Computed values

[r²SCAN] AuCu3-type YSn3 (Pm-3m) (remark: without LO-TO splitting): ω_max(Γ) = 148 cm^-1
[SevenNet-0 (machine-learned potential)] La2AlGaO6 (R-3, No. 148) (remark: without LO-TO splitting): ω_max(Γ) = 692 cm^-1
[MACE-MPA-0 (machine-learned potential)] Na2YScTe4 (P2/m, No. 10) (remark: without LO-TO splitting): ω_max(Γ) = 208 cm^-1
[PET-MAD-S 1.6 (machine-learned potential)] Ta2Pt3 (Immm, No. 71) (remark: without LO-TO splitting): ω_max(Γ) = 173 cm^-1
[SevenNet-l3i5 (machine-learned potential)] Ni2CuAl5 (Imm2, No. 44) (remark: without LO-TO splitting): ω_max(Γ) = 391 cm^-1
[MACE-MPA-0 (machine-learned potential)] cubic antiperovskite Sr3SiO (Pm-3m) (remark: without LO-TO splitting): ω_max(Γ) = 250 cm^-1
[SevenNet-0 (machine-learned potential)] Si4CSn3 (R3m, No. 160) (remark: without LO-TO splitting): ω_max(Γ) = 458 cm^-1
[r²SCAN+D3(BJ)] C6H2B2Cl2O4 (P-1, No. 2), P = 2 GPa (remark: without LO-TO splitting): ω_max(Γ) = 3279 cm^-1
[r²SCAN] Fe7Ni2 (P-3m1, No. 164) (remark: without LO-TO splitting): ω_max(Γ) = 290 cm^-1
[r²SCAN+D3(BJ)] CTe2 (Cmce) (remark: without LO-TO splitting): ω_max(Γ) = 1101 cm^-1
[PET-OMat-S (machine-learned potential)] FeCoPtNi (Pmmm, No. 47) (remark: without LO-TO splitting): ω_max(Γ) = 240 cm^-1
[SevenNet-0 (machine-learned potential)] CaPdSi2Ge (I4mm, No. 107) (remark: without LO-TO splitting): ω_max(Γ) = 271 cm^-1
[PET-OMat-S (machine-learned potential)] LaPt2GeSb (P4/nmm) (remark: without LO-TO splitting): ω_max(Γ) = 216 cm^-1
[r²SCAN] TaV7 (I4/mmm) (remark: without LO-TO splitting): ω_max(Γ) = 261 cm^-1
[r²SCAN] Li2ZnTi3O8 (P213, No. 198) (remark: without LO-TO splitting): ω_max(Γ) = 731 cm^-1
[PET-MAD-S 1.6 (machine-learned potential)] Sc3InAlN5 (R3m) (remark: without LO-TO splitting): ω_max(Γ) = 726 cm^-1
[PET-OMAD-S+D3(BJ) (machine-learned potential)] KSrP (P4/nmm, No. 129) (remark: without LO-TO splitting): ω_max(Γ) = 231 cm^-1
[PET-OMat-S (machine-learned potential)] La8As2Sb2SeS3 (C2/m) (remark: without LO-TO splitting): ω_max(Γ) = 221 cm^-1
[HSE12s] MgCo2B2 (I4/mmm, No. 139) (remark: without LO-TO splitting): ω_max(Γ) = 590 cm^-1
[SevenNet-0 (machine-learned potential)] TlMnF6 (R-3, No. 148) (remark: without LO-TO splitting): ω_max(Γ) = 435 cm^-1
[SevenNet-l3i5 (machine-learned potential)] BaSrCa2S8 (P422, No. 89) (remark: without LO-TO splitting): ω_max(Γ) = 430 cm^-1
[PET-OMat-S (machine-learned potential)] ScNiBi2 (P4/nmm, No. 129) (remark: without LO-TO splitting): ω_max(Γ) = 160 cm^-1
[GGA-PBEsol] Na3CrBr6 (P-31c, No. 163), lattice parameters set to Na3CrCl6 values (remark: without LO-TO splitting): ω_max(Γ) = 302 cm^-1
[MACE-MPA-0 (machine-learned potential)] Zr5Cu3 (P4/mmm, No. 123) (remark: without LO-TO splitting): ω_max(Γ) = 180 cm^-1